Calculated properties

Crystal	Symmetry	Theory	Result	experiment
Lu2Ni2Ga	Immm	r2SCAN	net magnetic moment μ 0.00 μ_B/atom	-
Li4SiO4	P-43m	r2SCAN	net magnetic moment μ 0.00 μ_B/atom	-
CsCu3TiS4	P-43m	HSE06	computed minimum direct band gap 3.31 eV	-
tetragonal yttrium dicarbide	I4/mmm	PBE	density 4.48 g/cm³; cohesive energy 6.85 eV per atom; total DOS at the Fermi energy 0.26 per eV per atom	density 4.528 g/cm³ (CaC2 type), cohesive energy 6.81 eV per atom (tetragonal, atomization energy from thermochemical data at 298 K)